Calculated properties

crystal  space group  method  result
Au2 Ge1 La1  P6_3/mmc, No. 194  r²SCAN  La 5d partial density of states at the Fermi level per eV per La atom 0.84; La 4f partial density of states at the Fermi level per eV per La atom 0.071; Au 5d partial density of states at the Fermi level per eV per Au atom 0.11; Ge 4s partial density of states at the Fermi level per eV per Ge atom 0.047; Ge 4p partial density of states at the Fermi level per eV per Ge atom 0.62
Pt2CuAu6  C2/m  r²SCAN  Pt 5d partial density of states at the Fermi level per eV per Pt atom 0.60; Cu 3d partial density of states at the Fermi level per eV per Cu atom 0.091; Au 5d partial density of states at the Fermi level per eV per Au atom 0.099
SrAg2AlSi  Imm2  r²SCAN  Sr 4d partial density of states at the Fermi level per eV per Sr atom 0.55; Ag 4d partial density of states at the Fermi level per eV per Ag atom 0.047; Al 3p partial density of states at the Fermi level per eV per Al atom 0.33; Si 3p partial density of states at the Fermi level per eV per Si atom 0.38
As4 Fe1 Rh1  P2/m, No. 10  r²SCAN  Fe 3d partial density of states at the Fermi level per eV per Fe atom 0.29; Rh 4d partial density of states at the Fermi level per eV per Rh atom 0.73; As 4s partial density of states at the Fermi level per eV per As atom 0.012; As 4p partial density of states at the Fermi level per eV per As atom 0.13
Ag3 Br7 Ir1  Cm, No. 8  r2SCAN+rVV10  Ag 4d partial density of states at the Fermi level per eV per Ag atom 0.26; Ir 5d partial density of states at the Fermi level per eV per Ir atom 0.52; Br 4p partial density of states at the Fermi level per eV per Br atom 0.30
Ba5 I4 Pd1  C2/m, No. 12  r2SCAN+rVV10  Ba 5d partial density of states at the Fermi level per eV per Ba atom 0.58; Pd 4d partial density of states at the Fermi level per eV per Pd atom 0.082; I 5p partial density of states at the Fermi level per eV per I atom 0.028
Fe2MnGa  F-43m  r²SCAN  Fe 3d partial density of states at the Fermi level per eV per Fe atom 0.37; Mn 3d partial density of states at the Fermi level per eV per Mn atom 0.31; Ga 4s partial density of states at the Fermi level per eV per Ga atom 0.041; Ga 4p partial density of states at the Fermi level per eV per Ga atom 0.22
Ga1 Sc6 Zn5  Cmmm, No. 65  r²SCAN  Sc 3d partial density of states at the Fermi level per eV per Sc atom 1.21; Zn 3d partial density of states at the Fermi level per eV per Zn atom 0.022; Ga 4s partial density of states at the Fermi level per eV per Ga atom 0.012; Ga 4p partial density of states at the Fermi level per eV per Ga atom 0.22
B1 Ga2 Hf6  P-62m, No. 189  r²SCAN  Hf 5d partial density of states at the Fermi level per eV per Hf atom 0.91; Ga 4s partial density of states at the Fermi level per eV per Ga atom 0.014; Ga 4p partial density of states at the Fermi level per eV per Ga atom 0.23; B 2p partial density of states at the Fermi level per eV per B atom 0.16
NbCoRu  C2/m  r²SCAN  Nb 4d partial density of states at the Fermi level per eV per Nb atom 0.49; Co 3d partial density of states at the Fermi level per eV per Co atom 0.65; Ru 4d partial density of states at the Fermi level per eV per Ru atom 0.63
Ca2 Ir3 Mg1 Si4  P-4m2, No. 115  r²SCAN  Ca 3d partial density of states at the Fermi level per eV per Ca atom 0.44; Ir 5d partial density of states at the Fermi level per eV per Ir atom 0.55; Si 3p partial density of states at the Fermi level per eV per Si atom 0.49
Ca2 Ni1 Si1  R3m, No. 160  r2SCAN+rVV10  Ca 3d partial density of states at the Fermi level per eV per Ca atom 0.38; Ni 3d partial density of states at the Fermi level per eV per Ni atom 0.53; Si 3p partial density of states at the Fermi level per eV per Si atom 0.68
Cu4 Pd1 Pt7  P-3m1, No. 164  r²SCAN  Pd 4d partial density of states at the Fermi level per eV per Pd atom 1.45; Pt 5d partial density of states at the Fermi level per eV per Pt atom 1.02; Cu 3d partial density of states at the Fermi level per eV per Cu atom 0.38
I1 Ir1 La1  P-3m1, No. 164  r2SCAN+rVV10  La 5d partial density of states at the Fermi level per eV per La atom 0.12; La 4f partial density of states at the Fermi level per eV per La atom 0.025; Ir 5d partial density of states at the Fermi level per eV per Ir atom 0.45; I 5p partial density of states at the Fermi level per eV per I atom 0.041
Ho4CoCd  F-43m  r²SCAN  Ho 5d partial density of states at the Fermi level per eV per Ho atom 0.86; Co 3d partial density of states at the Fermi level per eV per Co atom 0.36; Cd 4d partial density of states at the Fermi level per eV per Cd atom 0.015
Cr2 Mn4 N3 Zn3  C2/c, No. 15  r²SCAN  Cr 3d partial density of states at the Fermi level per eV per Cr atom 0.40; Mn 3d partial density of states at the Fermi level per eV per Mn atom 0.37; Zn 3d partial density of states at the Fermi level per eV per Zn atom 0.007; N 2p partial density of states at the Fermi level per eV per N atom 0.13
Ag1 Ga4 Sn1  C2/m, No. 12  r²SCAN  Ag 4d partial density of states at the Fermi level per eV per Ag atom 0.062; Ga 4s partial density of states at the Fermi level per eV per Ga atom 0.081; Ga 4p partial density of states at the Fermi level per eV per Ga atom 0.34; Sn 5s partial density of states at the Fermi level per eV per Sn atom 0.043; Sn 5p partial density of states at the Fermi level per eV per Sn atom 0.25
Sc5ZrIr6  Immm  r²SCAN  Sc 3d partial density of states at the Fermi level per eV per Sc atom 0.22; Zr 4d partial density of states at the Fermi level per eV per Zr atom 0.35; Ir 5d partial density of states at the Fermi level per eV per Ir atom 0.64
In3 Mg3 Zn1  Cmmm, No. 65  r²SCAN  Zn 3d partial density of states at the Fermi level per eV per Zn atom 0.007; In 5s partial density of states at the Fermi level per eV per In atom 0.11; In 5p partial density of states at the Fermi level per eV per In atom 0.47
ZnZr8N4  I4/m  r²SCAN  Zn 3d partial density of states at the Fermi level per eV per Zn atom 0.017; Zr 4d partial density of states at the Fermi level per eV per Zr atom 0.81; N 2p partial density of states at the Fermi level per eV per N atom 0.11
Ga3 Mg2 Ni2  C2/m, No. 12  r²SCAN  Ni 3d partial density of states at the Fermi level per eV per Ni atom 0.30; Ga 4s partial density of states at the Fermi level per eV per Ga atom 0.037; Ga 4p partial density of states at the Fermi level per eV per Ga atom 0.28
As1 Pd4 Sb3 Sr2  P-4m2, No. 115  r²SCAN  Sr 4d partial density of states at the Fermi level per eV per Sr atom 0.34; Pd 4d partial density of states at the Fermi level per eV per Pd atom 0.29; Sb 5s partial density of states at the Fermi level per eV per Sb atom 0.043; Sb 5p partial density of states at the Fermi level per eV per Sb atom 0.50; As 4s partial density of states at the Fermi level per eV per As atom 0.050; As 4p partial density of states at the Fermi level per eV per As atom 0.46
CaIrPtGa2  P4/nmm  r²SCAN  Ca 3d partial density of states at the Fermi level per eV per Ca atom 0.24; Ir 5d partial density of states at the Fermi level per eV per Ir atom 0.32; Pt 5d partial density of states at the Fermi level per eV per Pt atom 0.23; Ga 4s partial density of states at the Fermi level per eV per Ga atom 0.069; Ga 4p partial density of states at the Fermi level per eV per Ga atom 0.37
Al3 Ca1 Ni1  P2_1/m, No. 11  r²SCAN  Ca 3d partial density of states at the Fermi level per eV per Ca atom 0.44; Ni 3d partial density of states at the Fermi level per eV per Ni atom 0.38; Al 3p partial density of states at the Fermi level per eV per Al atom 0.33
Ba2 Pd1 Pt1  P2_1/m, No. 11  r²SCAN  Ba 5d partial density of states at the Fermi level per eV per Ba atom 0.11; Pd 4d partial density of states at the Fermi level per eV per Pd atom 0.042; Pt 5d partial density of states at the Fermi level per eV per Pt atom 0.078
Ir3 Ru4  P6_3/m, No. 176  r²SCAN  Ru 4d partial density of states at the Fermi level per eV per Ru atom 0.76; Ir 5d partial density of states at the Fermi level per eV per Ir atom 0.66
CrMnFe14  Cmmm  r²SCAN  Cr 3d partial density of states at the Fermi level per eV per Cr atom 0.41; Mn 3d partial density of states at the Fermi level per eV per Mn atom 0.72; Fe 3d partial density of states at the Fermi level per eV per Fe atom 0.60
Fe1 Ir1 Ni1 Zn1  I-4m2, No. 119  r²SCAN  Fe 3d partial density of states at the Fermi level per eV per Fe atom 0.35; Ni 3d partial density of states at the Fermi level per eV per Ni atom 0.44; Ir 5d partial density of states at the Fermi level per eV per Ir atom 0.30; Zn 3d partial density of states at the Fermi level per eV per Zn atom 0.011
Ag1 As2 La1  Fmm2, No. 42  r²SCAN  La 5d partial density of states at the Fermi level per eV per La atom 0.11; La 4f partial density of states at the Fermi level per eV per La atom 0.048; Ag 4d partial density of states at the Fermi level per eV per Ag atom 0.039; As 4s partial density of states at the Fermi level per eV per As atom 0.017; As 4p partial density of states at the Fermi level per eV per As atom 0.23
Ga2 Hf2 Pd1  P4/mbm, No. 127  r²SCAN  Hf 5d partial density of states at the Fermi level per eV per Hf atom 0.58; Pd 4d partial density of states at the Fermi level per eV per Pd atom 0.17; Ga 4s partial density of states at the Fermi level per eV per Ga atom 0.017; Ga 4p partial density of states at the Fermi level per eV per Ga atom 0.14
Al2 La1 Pd5  Immm, No. 71  r²SCAN  La 5d partial density of states at the Fermi level per eV per La atom 1.00; La 4f partial density of states at the Fermi level per eV per La atom 0.079; Pd 4d partial density of states at the Fermi level per eV per Pd atom 0.18; Al 3p partial density of states at the Fermi level per eV per Al atom 0.58
Sr2Ag3AuGa4  P-4m2  r²SCAN  Sr 4d partial density of states at the Fermi level per eV per Sr atom 0.51; Ag 4d partial density of states at the Fermi level per eV per Ag atom 0.071; Au 5d partial density of states at the Fermi level per eV per Au atom 0.11; Ga 4s partial density of states at the Fermi level per eV per Ga atom 0.050; Ga 4p partial density of states at the Fermi level per eV per Ga atom 0.60